Simulation summary

Calculations on hexagonal TiCuIn in No. 194 with DFT (PBEsol) (remark: without LO-TO splitting) yield a top zone-centre optical mode of 245 1/cm.